Crystal & Symmetry & Theory & Result \\
\hline
Y-Ni-Cu compound Y2Ni2Cu & C2/c & r²SCAN & bare plasma frequency ωpl 2.81 eV; rms Fermi velocity ⟨v_F²⟩^(1/2) 2.79 ×10⁵ m/s; figure of merit ρ0λ 19.0 ×10⁻¹⁶ Ω m²; smallest principal plasma frequency 2.25 eV; maximum plasma energy ħω_p 3.58 eV; ρ × λ (best axis) 12.4 ×10⁻¹⁶ Ω m² \\
Ti-V-Ga compound Ti3V2Ga3 & Immm & r²SCAN & bare plasma frequency ωpl 2.00 eV; rms Fermi velocity ⟨v_F²⟩^(1/2) 2.18 ×10⁵ m/s; figure of merit ρ0λ 30.4 ×10⁻¹⁶ Ω m²; smallest principal plasma frequency 1.24 eV; maximum plasma energy ħω_p 2.66 eV; ρ × λ (best axis) 18.5 ×10⁻¹⁶ Ω m² \\
Nb-W-Mo compound Nb2W3Mo4 & P-3m1 & r²SCAN & bare plasma frequency ωpl 6.24 eV; rms Fermi velocity ⟨v_F²⟩^(1/2) 7.35 ×10⁵ m/s; figure of merit ρ0λ 9.96 ×10⁻¹⁶ Ω m²; smallest principal plasma frequency 6.13 eV; maximum plasma energy ħω_p 6.29 eV; ρ × λ (best axis) 9.87 ×10⁻¹⁶ Ω m² \\
zirconium copper silicide (ZrCuSi) & P4/nmm & r²SCAN & bare plasma frequency ωpl 4.72 eV; rms Fermi velocity ⟨v_F²⟩^(1/2) 6.12 ×10⁵ m/s; figure of merit ρ0λ 13.8 ×10⁻¹⁶ Ω m²; smallest principal plasma frequency 4.51 eV; maximum plasma energy ħω_p 4.81 eV; ρ × λ (best axis) 13.7 ×10⁻¹⁶ Ω m² \\
europium magnesium rhenium oxide (Eu2MgReO6) & P21/c & r²SCAN & bare plasma frequency ωpl 0.63 eV; rms Fermi velocity ⟨v_F²⟩^(1/2) 0.54 ×10⁵ m/s; figure of merit ρ0λ 74.2 ×10⁻¹⁶ Ω m²; smallest principal plasma frequency 0.54 eV; maximum plasma energy ħω_p 0.68 eV; ρ × λ (best axis) 65.8 ×10⁻¹⁶ Ω m² \\
AuNb4C2S & P-6m2 & r²SCAN & bare plasma frequency ωpl 3.68 eV; rms Fermi velocity ⟨v_F²⟩^(1/2) 4.52 ×10⁵ m/s; figure of merit ρ0λ 17.7 ×10⁻¹⁶ Ω m²; smallest principal plasma frequency 2.76 eV; maximum plasma energy ħω_p 4.06 eV; ρ × λ (best axis) 14.7 ×10⁻¹⁶ Ω m² \\
CaCu2Al2 & I4/mmm & r²SCAN & bare plasma frequency ωpl 6.44 eV; rms Fermi velocity ⟨v_F²⟩^(1/2) 7.91 ×10⁵ m/s; figure of merit ρ0λ 9.97 ×10⁻¹⁶ Ω m²; smallest principal plasma frequency 6.33 eV; maximum plasma energy ħω_p 6.65 eV; ρ × λ (best axis) 9.78 ×10⁻¹⁶ Ω m² \\
Ni12B5As & Immm & r²SCAN & bare plasma frequency ωpl 3.00 eV; rms Fermi velocity ⟨v_F²⟩^(1/2) 2.47 ×10⁵ m/s; figure of merit ρ0λ 14.8 ×10⁻¹⁶ Ω m²; smallest principal plasma frequency 2.68 eV; maximum plasma energy ħω_p 3.27 eV; ρ × λ (best axis) 12.7 ×10⁻¹⁶ Ω m² \\
zirconium iron silicide (ZrFeSi2) & Pnma & r²SCAN & bare plasma frequency ωpl 1.85 eV; rms Fermi velocity ⟨v_F²⟩^(1/2) 3.02 ×10⁵ m/s; figure of merit ρ0λ 44.7 ×10⁻¹⁶ Ω m²; smallest principal plasma frequency 0.95 eV; maximum plasma energy ħω_p 2.35 eV; ρ × λ (best axis) 29.8 ×10⁻¹⁶ Ω m² \\
lanthanum iridium copper silicide (La2Ir2CuSi3) & Amm2 & r²SCAN & bare plasma frequency ωpl 3.15 eV; rms Fermi velocity ⟨v_F²⟩^(1/2) 3.89 ×10⁵ m/s; figure of merit ρ0λ 22.4 ×10⁻¹⁶ Ω m²; smallest principal plasma frequency 2.36 eV; maximum plasma energy ħω_p 3.96 eV; ρ × λ (best axis) 16.7 ×10⁻¹⁶ Ω m² \\
Ni-Zn compound Ni7Zn3 & C2/m & r²SCAN & bare plasma frequency ωpl 4.39 eV; rms Fermi velocity ⟨v_F²⟩^(1/2) 3.77 ×10⁵ m/s; figure of merit ρ0λ 11.9 ×10⁻¹⁶ Ω m²; smallest principal plasma frequency 4.22 eV; maximum plasma energy ħω_p 4.63 eV; ρ × λ (best axis) 10.9 ×10⁻¹⁶ Ω m² \\
scandium cobalt germanide (ScCo3Ge2) & P6/mmm & r²SCAN & bare plasma frequency ωpl 3.11 eV; rms Fermi velocity ⟨v_F²⟩^(1/2) 3.36 ×10⁵ m/s; figure of merit ρ0λ 18.5 ×10⁻¹⁶ Ω m²; smallest principal plasma frequency 2.64 eV; maximum plasma energy ħω_p 3.87 eV; ρ × λ (best axis) 12.8 ×10⁻¹⁶ Ω m² \\
Zr-Ir-Bi compound Zr4IrBi2 & I4/mcm & r²SCAN & bare plasma frequency ωpl 2.02 eV; rms Fermi velocity ⟨v_F²⟩^(1/2) 3.11 ×10⁵ m/s; figure of merit ρ0λ 39.2 ×10⁻¹⁶ Ω m²; smallest principal plasma frequency 1.43 eV; maximum plasma energy ħω_p 2.86 eV; ρ × λ (best axis) 18.0 ×10⁻¹⁶ Ω m² \\
CaPdZnGa2 & I-4m2 & r²SCAN & bare plasma frequency ωpl 6.22 eV; rms Fermi velocity ⟨v_F²⟩^(1/2) 7.98 ×10⁵ m/s; figure of merit ρ0λ 10.5 ×10⁻¹⁶ Ω m²; smallest principal plasma frequency 6.17 eV; maximum plasma energy ħω_p 6.30 eV; ρ × λ (best axis) 10.1 ×10⁻¹⁶ Ω m² \\
Mg-Rh compound Mg3Rh13 & Amm2 & r²SCAN & bare plasma frequency ωpl 2.94 eV; rms Fermi velocity ⟨v_F²⟩^(1/2) 2.06 ×10⁵ m/s; figure of merit ρ0λ 13.4 ×10⁻¹⁶ Ω m²; smallest principal plasma frequency 2.37 eV; maximum plasma energy ħω_p 3.73 eV; ρ × λ (best axis) 8.81 ×10⁻¹⁶ Ω m² \\
Cr2N & Pbcn & r²SCAN & bare plasma frequency ωpl 1.17 eV; rms Fermi velocity ⟨v_F²⟩^(1/2) 2.07 ×10⁵ m/s; figure of merit ρ0λ 76.9 ×10⁻¹⁶ Ω m²; smallest principal plasma frequency 0.94 eV; maximum plasma energy ħω_p 1.29 eV; ρ × λ (best axis) 60.4 ×10⁻¹⁶ Ω m² \\
palladium silver telluride (Pd8AgTe2) & C2/m & r²SCAN & bare plasma frequency ωpl 3.58 eV; rms Fermi velocity ⟨v_F²⟩^(1/2) 4.18 ×10⁵ m/s; figure of merit ρ0λ 17.8 ×10⁻¹⁶ Ω m²; smallest principal plasma frequency 3.13 eV; maximum plasma energy ħω_p 3.80 eV; ρ × λ (best axis) 15.1 ×10⁻¹⁶ Ω m² \\
Ba-Sr-Ga-Al compound BaSr2Ga2Al3 & P63/mmc & r²SCAN & bare plasma frequency ωpl 2.66 eV; rms Fermi velocity ⟨v_F²⟩^(1/2) 4.48 ×10⁵ m/s; figure of merit ρ0λ 33.2 ×10⁻¹⁶ Ω m²; smallest principal plasma frequency 1.95 eV; maximum plasma energy ħω_p 2.95 eV; ρ × λ (best axis) 29.0 ×10⁻¹⁶ Ω m² \\
strontium rhodium arsenide (Sr3Rh6As5) & Pmmn & r²SCAN & bare plasma frequency ωpl 2.42 eV; rms Fermi velocity ⟨v_F²⟩^(1/2) 3.27 ×10⁵ m/s; figure of merit ρ0λ 30.1 ×10⁻¹⁶ Ω m²; smallest principal plasma frequency 1.03 eV; maximum plasma energy ħω_p 3.17 eV; ρ × λ (best axis) 18.6 ×10⁻¹⁶ Ω m² \\
Nb-Ni-Rh compound Nb2NiRh3 & Cmmm & r²SCAN & bare plasma frequency ωpl 3.54 eV; rms Fermi velocity ⟨v_F²⟩^(1/2) 3.04 ×10⁵ m/s; figure of merit ρ0λ 13.8 ×10⁻¹⁶ Ω m²; smallest principal plasma frequency 3.39 eV; maximum plasma energy ħω_p 3.74 eV; ρ × λ (best axis) 11.9 ×10⁻¹⁶ Ω m² \\
ZnSr2GeN & P21/m & r²SCAN & bare plasma frequency ωpl 2.46 eV; rms Fermi velocity ⟨v_F²⟩^(1/2) 3.76 ×10⁵ m/s; figure of merit ρ0λ 39.3 ×10⁻¹⁶ Ω m²; smallest principal plasma frequency 0.79 eV; maximum plasma energy ħω_p 4.10 eV; ρ × λ (best axis) 16.1 ×10⁻¹⁶ Ω m² \\
Ta-W-Mo compound TaW5Mo3 & P-1 & r²SCAN & bare plasma frequency ωpl 6.02 eV; rms Fermi velocity ⟨v_F²⟩^(1/2) 7.56 ×10⁵ m/s; figure of merit ρ0λ 10.9 ×10⁻¹⁶ Ω m²; smallest principal plasma frequency 5.87 eV; maximum plasma energy ħω_p 6.28 eV; ρ × λ (best axis) 9.98 ×10⁻¹⁶ Ω m² \\
Y-Ag-In compound Y4AgIn & P4/mmm & r²SCAN & bare plasma frequency ωpl 3.13 eV; rms Fermi velocity ⟨v_F²⟩^(1/2) 3.92 ×10⁵ m/s; figure of merit ρ0λ 20.8 ×10⁻¹⁶ Ω m²; smallest principal plasma frequency 2.25 eV; maximum plasma energy ħω_p 3.49 eV; ρ × λ (best axis) 17.1 ×10⁻¹⁶ Ω m² \\
Dy4CrGa12 & Im-3m & r²SCAN & bare plasma frequency ωpl 3.98 eV; rms Fermi velocity ⟨v_F²⟩^(1/2) 6.09 ×10⁵ m/s; figure of merit ρ0λ 20.4 ×10⁻¹⁶ Ω m²; transport spin polarization -3 % \\